Calculated properties

Within scalar-relativistic Hartree-Fock, a single gas-phase pair of neutral Be and Ag atoms (lowest electronic state found, relative to the separate atoms) (remark: not checked against measurements) is found to have a two-body interaction energy at 1.5 Å separation of 4.067 eV, a two-body interaction energy at 1.6 Å separation of 2.606 eV, a two-body interaction energy at 1.8 Å separation of 0.879 eV and a two-body interaction energy at 2 Å separation of 0.052 eV. a single gas-phase pair of neutral Be and Ca atoms (lowest electronic state found, relative to the separate atoms) was studied in scalar-relativistic r2SCAN (remark: not checked against measurements), where its two-body interaction energy at 0.07 Å separation equals 10272.5 eV, its two-body interaction energy at 0.1 Å separation equals 6094.1 eV, its two-body interaction energy at 0.125 Å separation equals 4300.9 eV, its two-body interaction energy at 0.15 Å separation equals 3198.0 eV, its two-body interaction energy at 0.2 Å separation equals 1946.9 eV and its two-body interaction energy at 0.25 Å separation equals 1266.1 eV. a single gas-phase pair of neutral Ar and Ga atoms (lowest electronic state found, relative to the separate atoms) was studied in scalar-relativistic ωB97M-V (remark: not checked against measurements), where its two-body interaction energy at 1.1 Å separation equals 62.15 eV, its two-body interaction energy at 1.2 Å separation equals 42.16 eV, its two-body interaction energy at 1.3 Å separation equals 28.62 eV, its two-body interaction energy at 1.4 Å separation equals 19.51 eV, its two-body interaction energy at 1.5 Å separation equals 13.41 eV and its two-body interaction energy at 1.6 Å separation equals 9.304 eV. Within scalar-relativistic Hartree-Fock, a single gas-phase pair of neutral Ca and Kr atoms (lowest electronic state found, relative to the separate atoms) (remark: not checked against measurements) is found to have a two-body interaction energy at 1.2 Å separation of 72.97 eV, a two-body interaction energy at 1.3 Å separation of 53.18 eV, a two-body interaction energy at 1.4 Å separation of 38.67 eV, a two-body interaction energy at 1.5 Å separation of 28.29 eV, a two-body interaction energy at 1.6 Å separation of 20.72 eV and a two-body interaction energy at 1.8 Å separation of 11.08 eV. Within scalar-relativistic Hartree-Fock, an isolated pair of neutral Ne and V atoms (lowest electronic state found, relative to the separate atoms) (remark: not checked against measurements) is found to have a two-body interaction energy at 1.5 Å separation of 5.686 eV, a two-body interaction energy at 1.6 Å separation of 3.716 eV, a two-body interaction energy at 1.8 Å separation of 1.764 eV, a two-body interaction energy at 2 Å separation of 1.011 eV, a two-body interaction energy at 2.2 Å separation of 0.677 eV and a two-body interaction energy at 2.4 Å separation of 0.486 eV. Within scalar-relativistic PBE0, a neutral Si atom interacting with a second neutral Si atom in vacuum (lowest electronic state found, relative to the separate atoms) (remark: not checked against measurements) is found to have a two-body interaction energy at 0.9 Å separation of 75.97 eV, a two-body interaction energy at 1 Å separation of 51.22 eV, a two-body interaction energy at 1.1 Å separation of 34.81 eV, a two-body interaction energy at 1.2 Å separation of 23.29 eV, a two-body interaction energy at 1.3 Å separation of 14.94 eV and a two-body interaction energy at 1.4 Å separation of 8.909 eV. a single gas-phase pair of neutral K and Ti atoms (lowest electronic state found, relative to the separate atoms) was studied in scalar-relativistic ωB97M-V (remark: not checked against measurements), where its two-body interaction energy at 0.5 Å separation equals 887.9 eV, its two-body interaction energy at 0.6 Å separation equals 531.7 eV, its two-body interaction energy at 0.7 Å separation equals 324.7 eV, its two-body interaction energy at 0.8 Å separation equals 196.7 eV, its two-body interaction energy at 0.9 Å separation equals 124.2 eV and its two-body interaction energy at 1 Å separation equals 84.01 eV. Within scalar-relativistic Hartree-Fock, a single gas-phase pair of neutral O and Ar atoms (lowest electronic state found, relative to the separate atoms) (remark: not checked against measurements) is found to have a two-body interaction energy at 0.1 Å separation of 10688.3 eV, a two-body interaction energy at 0.125 Å separation of 7512.2 eV, a two-body interaction energy at 0.15 Å separation of 5553.5 eV, a two-body interaction energy at 0.2 Å separation of 3301.5 eV, a two-body interaction energy at 0.25 Å separation of 2086.9 eV and a two-body interaction energy at 0.3 Å separation of 1384.3 eV. a single gas-phase pair of neutral Si and As atoms (lowest electronic state found, relative to the separate atoms) was studied in scalar-relativistic CCSD(T) (remark: not checked against measurements), where its two-body interaction energy at 1.1 Å separation equals 49.49 eV, its two-body interaction energy at 1.2 Å separation equals 32.40 eV, its two-body interaction energy at 1.3 Å separation equals 20.44 eV, its two-body interaction energy at 1.4 Å separation equals 12.05 eV, its two-body interaction energy at 1.5 Å separation equals 6.254 eV and its two-body interaction energy at 1.6 Å separation equals 2.365 eV. Within scalar-relativistic ωB97M-V, a single gas-phase pair of neutral Sb and Os atoms (lowest electronic state found, relative to the separate atoms) (remark: not checked against measurements; lacks spin-orbit coupling, which matters here) is found to have a two-body interaction energy at 1.8 Å separation of 6.315 eV, a two-body interaction energy at 2 Å separation of 0.314 eV and a two-body interaction energy at 2.2 Å separation of -1.643 eV. an isolated pair of neutral As and Mo atoms (lowest electronic state found, relative to the separate atoms) was studied in scalar-relativistic LDA (remark: not checked against measurements), where its two-body interaction energy at 2.2 Å separation equals -4.173 eV. an isolated pair of neutral Sn and Tl atoms (lowest electronic state found, relative to the separate atoms) was studied in scalar-relativistic PBE0 (remark: not checked against measurements; lacks spin-orbit coupling, which matters here), where its two-body interaction energy at 2 Å separation equals 3.742 eV, its two-body interaction energy at 2.2 Å separation equals 0.608 eV, its two-body interaction energy at 2.4 Å separation equals -1.016 eV and its two-body interaction energy at 2.6 Å separation equals -1.722 eV. a single gas-phase pair of neutral H and F atoms (lowest electronic state found, relative to the separate atoms) was studied in scalar-relativistic MP2 (remark: not checked against measurements), where its two-body interaction energy at 0.6 Å separation equals 1.421 eV, its two-body interaction energy at 0.7 Å separation equals -3.595 eV and its two-body interaction energy at 0.8 Å separation equals -5.632 eV. a single gas-phase pair of neutral S and Zn atoms (lowest electronic state found, relative to the separate atoms) was studied in scalar-relativistic r2SCAN (remark: not checked against measurements), where its two-body interaction energy at 1.1 Å separation equals 40.24 eV, its two-body interaction energy at 1.2 Å separation equals 25.38 eV, its two-body interaction energy at 1.3 Å separation equals 15.47 eV, its two-body interaction energy at 1.4 Å separation equals 8.858 eV, its two-body interaction energy at 1.5 Å separation equals 4.505 eV and its two-body interaction energy at 1.6 Å separation equals 1.722 eV. Within scalar-relativistic PBE0, a single gas-phase pair of neutral O and Ag atoms (lowest electronic state found, relative to the separate atoms) (remark: not checked against measurements) is found to have a two-body interaction energy at 0.2 Å separation of 7129.5 eV, a two-body interaction energy at 0.25 Å separation of 4422.8 eV, a two-body interaction energy at 0.3 Å separation of 2882.6 eV, a two-body interaction energy at 0.35 Å separation of 1972.9 eV, a two-body interaction energy at 0.4 Å separation of 1408.8 eV and a two-body interaction energy at 0.45 Å separation of 1032.0 eV. a single gas-phase pair of neutral Ni and Cd atoms (lowest electronic state found, relative to the separate atoms) was studied in scalar-relativistic CCSD(T) (remark: not checked against measurements; less sure, as one determinant describes the pair poorly), where its two-body interaction energy at 1.4 Å separation equals 25.35 eV, its two-body interaction energy at 1.5 Å separation equals 16.26 eV and its two-body interaction energy at 1.6 Å separation equals 10.23 eV.